With vdW-DF3-opt2, we obtain for trigonal Ca2MgSe3 (P-3m1) a bulk modulus K of 55 GPa. With DFT (PBEsol), we obtain for Ga4PAs3 (P3m1) (remark: without LO-TO splitting) a highest optical phonon frequency at Γ of 356 1/cm. With SevenNet-0 (machine-learned potential), we obtain for tetragonal Rb2K2Na4SeS3 (I4mm) a bulk modulus K of 20 GPa. Calculations on monoclinic CaGaAlSe2S2 (P21) with hybrid DFT (HSE06) yield a hole eff. mass (directional harmonic avg.) of 1.281 m0 and a formation energy referenced to the Cmcm phases of CaGaAlS4 and CaGaAlSe4 of 6.478 meV per atom. With PET-MAD-S 1.6 (machine-learned potential), we obtain for Mg7Ga (P-6m2) an average volume per atom of 21.6 A^3/atom. Calculations on trigonal CdHgSe2 (P3m1) ((2,2) superlattice) with hybrid DFT (HSE06) yield a calculated bandgap energy of 0.55 eV. With DFT (r2SCAN), we obtain for orthorhombic Ti4Bi2Sb5As (Amm2) (ε_biax = +2.4% in the (010) plane) a DOS within ~0.4 eV of EF of 0.416 states/eV per atom, an energy difference ΔE with respect to the unstrained lattice of 13.61 meV per atom and a direction-averaged in-plane stress σip (positive for tension) of 3.962 GPa. Calculations on rhombohedral Ca2LaP2 (R-3m) with DFT (LDA) yield a DOS within ~0.2 eV of EF of 0.393 states/eV per atom. Calculations on trigonal Al2Ga2Sb3As (P3m1) with DFT (PBEsol) (remark: without LO-TO splitting) yield a highest optical phonon frequency at Γ of 349 1/cm. Calculations on monoclinic Ta2Ti2CN3 (Pm) with MACE-MPA-0 (machine-learned potential) yield a VRH shear modulus G of 111.8 GPa, an E_Hill of 297.4 GPa, a νH of 0.330, a polycrystalline longitudinal sound velocity of 6.628 km s⁻¹, a vt (polycrystal) of 3.336 km s⁻¹ and an elastic Debye temperature θD of 507.4 K. Calculations on Ga8N5P3 (P3m1) with hybrid DFT (HSE06) yield a heat of formation of -0.28 eV per atom. Calculations on orthorhombic In4PAsSb2 (Pmm2) with DFT (PBEsol) yield a lowest Γ-point phonon frequency excluding acoustic modes (imaginary reported as negative) of 33.18 1/cm, a mean κ_lat (T = 300 K) of 8.038 W/(m·K) and a mean κ_lat of the monoisotopic crystal at T = 300 K of 8.063 W/(m·K).